Q: What does rev-vdW-DF2 give for TiNCl2* decomposition to TiCl2* + N* on the mixed N–Ti termination of TiN(100)?
A: The Ti-N bond length in the transition state (breaking bond) is 3.04 Å, the ν_imag of the transition state (magnitude, slab frozen) is 59 cm-1, the Q_ads^TS (Bader, net) is -0.77 e and the change in forward activation energy on including zero-point energy is -0.03 eV.